Crystal	Space group	Case	Functional	Average nearest-neighbour interatomic distance [Å]	Film thickness t from the outermost nuclear positions [Å]	Shortest interatomic distance [Å]
rhombohedral Ba2FN	R-3m	(10-10) facet, 5.7 Å thin film	r2SCAN	2.528	4.767	2.316